Computed values

r2SCAN predicts that F4 Na1 Tl1 (P3121, trigonal) has a √⟨u_c²⟩ of Na at 298 K of 0.120 Å, a Na RMS displacement ⊥ c at 298 K of 0.125 Å, a √⟨u_c²⟩ of Tl at 298 K of 0.091 Å, a Tl RMS displacement ⊥ c at 298 K of 0.085 Å, a √⟨u_c²⟩ of F at 298 K of 0.122 Å and a F RMS displacement ⊥ c at 298 K of 0.123 Å.